DFT results

Ga6AlSb7 (R3m)
functional: DFT (LDA)
calculated band gap: 0.22 eV

potassium sodium oxide (KNaO) (P4/nmm)
functional: DFT-r2SCAN
unit-cell edge length a: 3.966 Å
unit-cell parameter c: 6.175 Å
ρ: 2.669 g/cm^3
⟨dNN⟩: 2.454 Å
average bond length from Na to its 4 closest atoms: 2.357 Å
measured: a = 4.002, c = 6.214 Å (anti-PbFCl)

zirconium arsenide (Zr2As) (I4/mmm)
functional: DFT (LDA)
average DOS within approximately ±0.2 eV of the Fermi level: 0.625 states/eV per atom

Sn2ZrS2Se4 (C2/m)
functional: vdW-DF3-opt1
atomic volume: 24.6 A^3/atom